Formula	System	Functional	Remark	Result
BSG (Si30B8O72, B:Si = 4:15)	reaction Si-O + NH3 → Si-NH2 + H-O of one molecule with one Si-O bond, at one 1.63 Å bond picked for a low transition state and for a low product, with the attacked Si bonded to 4 O, and the leaving O to 1 B and 1 Si at an angle of 137° to the bond	r2SCAN+rVV10	barely checked against measurements; the glass is a bond-switching model; probably about 0.2 eV too low, to judge by coupled cluster on molecules	transition state energy ETS (referenced to the free gas and pristine glass) 0.27 eV; ETS − E(lowest state of the molecule beside the bond) 0.58 eV
a-Si2N2O	reaction Si-N + CH3OH → Si-OCH3 + H-N of one molecule with one Si-N bond, at one 1.73 Å bond picked for a low transition state, with the attacked Si bonded to 1 O and 3 N, and the leaving N to 3 Si at angles of 93° and 156° to the bond	PBE0-D3(BJ) on r2SCAN+rVV10 geometries	barely checked against measurements; a learned potential made the glass; probably about 0.2 eV too low, to judge by coupled cluster on molecules; the attacked bond doesn't fully break; a higher saddle may lie on the way	transition state energy ETS (referenced to the free gas and pristine glass) 0.82 eV